DFT results

| formula | space group | system | method | remark | result |
|---|---|---|---|---|---|
| Zr<sub>3</sub>Ti<sub>3</sub>MgSe<sub>2</sub> | P-62m | - | r2SCAN+rVV10 | - | cell volume per atom 18.3 Å³/atom |
| AgTaW<sub>2</sub>Mo<sub>4</sub> | P4/mmm | - | EAM (force field) | - | Hill shear modulus 105.4 GPa; Hill-averaged Young's modulus 276.4 GPa; elastic stiffness constant C<sub>11</sub> 388.1 GPa; elastic stiffness constant C<sub>12</sub> 164.1 GPa; elastic stiffness constant C<sub>13</sub> 178.9 GPa; elastic stiffness constant C<sub>33</sub> 370.8 GPa |
| Pd<sub>2</sub>InF<sub>8</sub> | C2/m | +0.5% uniaxial strain along [010] | optB88-vdW | - | calculated energy band gap 0.00 eV |
| CaTl<sub>2</sub>SiSe<sub>4</sub> | I-42m | - | GLLB-SC | - | CBM effective mass 0.52 m0 |
| MgSc2O4 | R3m | - | SCAN+rVV10 | - | direction-averaged hole mass m<sub>h</sub> (harmonic mean) 2.649 m0 |
| β-Ga2Se3 | Cc | -0.8% biaxial strain in the (001) plane | PET-OMAD-S+D3(BJ) (machine-learned potential) | - | E<sub>strain</sub> 0.948 meV per atom; mean in-plane stress σ<sub>∥</sub> (positive = tensile) -0.831 GPa |
| InGaS<sub>3</sub> | Cmc2<sub>1</sub> | -1.5% biaxial strain in the (010) plane | r2SCAN+D3(BJ) | - | cell volume per atom 21.9 Å³/atom |
| Mg<sub>2</sub>Sc<sub>3</sub>Cu | P4/mmm | - | MACE-MPA-0 (machine-learned potential) | without LO-TO splitting | highest-frequency Γ mode without LO–TO splitting 230 cm^-1 |
| ordered Ga<sub>0.5</sub>Al<sub>0.5</sub>P | P-4m2 | -0.5% biaxial strain in the (001) plane | PBEsol | - | lowest Γ-point phonon frequency excluding acoustic modes (imaginary reported as negative) 115.4 cm^-1; direction-averaged lattice contribution to the thermal conductivity at 300 K 47.00 W/mK; κ<sub>lat</sub> ⊥ c at 300 K 49.23 W/mK; c-axis lattice thermal conductivity at 300 K 42.55 W/mK; orientation-averaged phonon thermal conductivity at 300 K for isotopically pure material 48.09 W/mK |
| Cu<sub>2</sub>GeS<sub>2</sub>Se | Imm2 | +1% biaxial strain in the (001) plane | r2SCAN | - | distance from Ge to its farthest first-shell neighbor 2.470 Å; ε<sub>zz</sub> (z normal to the (001) plane) -1.193 % |
| Rb<sub>2</sub>PbSe<sub>2</sub>O<sub>8</sub> | R-3m | - | PBEsol | - | E<sub>f</sub> -1.26 eV/atom |
| ordered GaP<sub>0.5</sub>Sb<sub>0.5</sub> | Pmc2<sub>1</sub> | - | r2SCAN | - | calculated minimum direct band gap 0.522 eV |
| ordered Ba<sub>0.5</sub>Ca<sub>0.5</sub>Si<sub>2</sub> | P-3m1 | - | PET-OMat-S (machine-learned potential) | - | cell volume per atom 23.5 Å³/atom |
| Al<sub>2</sub>B<sub>3</sub>P<sub>4</sub>As | R3m | - | r2SCAN+D3(BJ) | - | E<sub>f</sub> -0.28 eV/atom |
| GaB<sub>2</sub>NAs<sub>2</sub> | P3m1 | - | rSCAN | - | calculated minimum direct band gap 0.246 eV |
| MgBeZnSe<sub>3</sub> | P3m1 | - | PBEsol | - | E<sub>f</sub> -0.83 eV/atom |
| monoclinic indium tantalate | - | - | DD-RSH-CAM+SOC | - | calculated minimum direct band gap 6.780 eV |
| TiCrNiAl | F-43m | +2.4% uniaxial strain along [001] | WC | - | DOS within ~0.2 eV of E<sub>F</sub> 1.723 states/eV per atom; avg. Fermi velocity v<sub>F</sub> 1.322 10⁵ m/s; spin polarization near E<sub>F</sub> -61.37 %; max. atomic spin moment m<sub>s</sub> 1.484 μ_B |
| ordered Si<sub>0.375</sub>Ge<sub>0.625</sub> | Pmm2 | - | PBEsol | - | lowest Γ-point phonon frequency excluding acoustic modes (imaginary reported as negative) 75.23 cm^-1 |
| Rb2Li2TeSe | Imma | +1% uniaxial strain along [001] | HSE06 | - | cell volume per atom 29.9 Å³/atom |
| Rb<sub>2</sub>NaTa<sub>3</sub>O<sub>9</sub> | P-3m1 | - | PBEsol | - | cell volume per atom 12.8 Å³/atom |
| ordered Sn<sub>0.5</sub>Ge<sub>0.5</sub>O<sub>2</sub> | Cmmm | - | PBEsol | without LO-TO splitting | highest-frequency Γ mode without LO–TO splitting 774 cm^-1 |
| BaAu<sub>2</sub>In | R-3m | - | r2SCAN | - | basal-plane resistivity due to electron-phonon scattering at 300 K 19.45 μΩ-cm; phonon-limited electrical resistivity ρ<sub>c</sub> at 300 K 125.7 μΩ-cm; electron-phonon coupling parameter 0.691; electronic MFP λ<sub>e</sub> (T = 300 K) 5.821 nm |
| KF<sub>2</sub> | R-3m | - | r2SCAN | without LO-TO splitting | highest-frequency Γ mode without LO–TO splitting 548 cm^-1 |
| InAlSe<sub>3</sub> | Cc | - | LDA | without LO-TO splitting | highest-frequency Γ mode without LO–TO splitting 403 cm^-1 |
| Cd<sub>4</sub>ZnS<sub>4</sub>Se | R3m | +3.6% biaxial strain in the (0001) plane, other dimensions held | HSE06 | - | calculated energy band gap 1.88 eV |
| CaZn<sub>3</sub>O<sub>4</sub> | R-3m | - | rigid-ion Morse (force field) | - | bulk modulus 163 GPa |
| In<sub>2</sub>NP | P3m1 | - | rSCAN | - | cell volume per atom 20.2 Å³/atom |
| SrCaCd<sub>2</sub>Sn<sub>2</sub> | P3m1 | - | HSE06 | - | cell volume per atom 28.0 Å³/atom |
| RuRh<sub>2</sub> | Immm | - | r2SCAN | - | calculated density 12.46 g/cm³; mean NN distance 2.652 Å; a 2.680 Å; length of lattice vector b 3.790 Å; length of lattice vector c 8.051 Å; avg. NN distance at the Ru site (12 neighbors) 2.678 Å |
| potassium azide | R-3m | - | HSEsol | - | calculated minimum direct band gap 5.781 eV |
| CaSnS<sub>2</sub> | P4/mmm | +1.5% biaxial strain in the (001) plane | HSE06 | - | E<sub>strain</sub> 4.563 meV per atom; mean in-plane stress σ<sub>∥</sub> (positive = tensile) 2.050 GPa |